First-principles data

According to r²SCAN+D3(BJ), the Ge$_\text{S}$ defect (site 3 of 4) in 6R-tantalum(IV) sulfide (sublattice concentration 1/16) has a substitution energy of 3.7 eV.
At the r2SCAN level, Hg substituting for In in Ti6MnIn2 (space group P-62m) (1 in 6) shows a substitution energy of 0.5 eV.